DFT results

## cobalt telluride (Co$_2$Te$_5$) (space group C2/c, #15)
DFT (r2SCAN) results
density of states at the Fermi level: 0.36 per eV per atom

## Tl$_5$AgBr$_2$Cl$_4$ (space group Amm2, #38)
r2SCAN+rVV10 results
V/N: 32.8 Å^3/atom

## Ca3Te2Se (space group P-3m1)
r2SCAN+rVV10 results
electric field gradient (EFG) V$_{zz}$ at tellurium nuclei: 2.97 ×10²¹ V/m²
electric field gradient asymmetry η at the tellurium nucleus: 0.00
electric field gradient (EFG) V$_{zz}$ at selenium nuclei: -3.44 ×10²¹ V/m²
electric field gradient asymmetry η at the selenium nucleus: 0.00

## Ta-Co-Ni-Ga compound TaCoNiGa (space group F-43m, #216)
DFT (r2SCAN) results
magnitude of the Co spin magnetic moment with spin-orbit coupling: 1.34 μ_B